Q: What does PBEsol on r2SCAN geometries give for substitutional Rh on the Ir site in amorphous Ir45Ta55 (mean over sites) (remark: not checked against measurements; a learned potential made the glass; only 2 sites gave a value; sites were chosen for an easy hop of the host's atom)?
A: The attractive interaction energy with a neighbouring Ir vacancy (negative if repulsive) is -0.05 eV and the energy barrier for hopping into an adjacent Ir vacancy is 1.00 eV.

Task: estimate the PBEsol on r2SCAN geometries result for substitutional Ru on the Ir site in amorphous Ir45Ta55 (mean over sites) (remark: not checked against measurements; a learned potential made the glass; only 2 sites gave a value; sites were chosen for an easy hop of the host's atom).
Answer: attractive interaction energy with a neighbouring Ir vacancy (negative if repulsive) -0.06 eV and energy barrier for hopping into an adjacent Ir vacancy 1.02 eV